First-principles data

Task: estimate the r2SCAN+rVV10 result for ordered ZnTe0.5Se0.5 (#160).
Answer: 4p orbital population per Se atom (occupied states) 5.1 and centre of gravity of the occupied Se 4p states with respect to the top of the valence band -3.13 eV

Q: What does DFT (r2SCAN) give for Au2NiBa8 (#12)?
A: The 5p orbital population per Ba atom (occupied states) is 6.0, the barycentre of the filled part of the Ba 5p band referenced to the Fermi energy is -14.56 eV, the 3d orbital population per Ni atom (occupied states) is 9.2, the barycentre of the filled part of the Ni 3d band referenced to the Fermi energy is -1.56 eV, the 5d orbital population per Au atom (occupied states) is 9.8 and the barycentre of the filled part of the Au 5d band referenced to the Fermi energy is -4.72 eV.

Q: What does DFT (r2SCAN) give for GaZn5Ir4 (#12)?
A: The 4p orbital population per Ga atom (occupied states) is 2.8 and the barycentre of the filled part of the Ga 4p band referenced to the Fermi energy is -4.87 eV.

Task: estimate the DFT (r2SCAN) result for LuPd2Sn (Fm-3m).
Answer: 5d orbital population per Lu atom (occupied states) 2.1, barycentre of the filled part of the Lu 5d band referenced to the Fermi energy -3.16 eV, 4f orbital population per Lu atom (occupied states) 14, barycentre of the filled part of the Lu 4f band referenced to the Fermi energy -5.02 eV, 4d orbital population per Pd atom (occupied states) 9.3 and barycentre of the filled part of the Pd 4d band referenced to the Fermi energy -3.40 eV